Calculations on Rh(PF3)4* on Rh(111) with rev-vdW-DF2 (remark: some starts fell apart, so it may be short-lived) yield a shortest Rh(adsorbate)–Rh(surface) bond length of 2.76 Å, a shortest adsorbate-to-substrate P–Rh bond distance of 2.27 Å, a shortest adsorbate-to-substrate F–Rh bond distance of 2.31 Å, a r_max(Rh–P), adsorbate-internal bonds of 2.37 Å and a r_max(F–P), adsorbate-internal bonds of 1.69 Å.